| crystal | case | method | length of the shortest Ti–Cl bond [Å] | longest Ti–Cl bond length [Å] | shortest Ti–O(hydroxo) bond distance [Å] | longest Ti–O(hydroxo) distance [Å] | r_min(Ti–O_water) [Å] | d_max(Ti–OH2) [Å] |
|---|---|---|---|---|---|---|---|---|
| [TiCl₂(OH)₂(H₂O)₂]- in aqueous media | distorted octahedral, S = 1/2 | B3LYP-D4/C-PCM with no outer waters | 2.497 | 2.512 | 1.880 | 1.945 | 2.320 | 2.331 |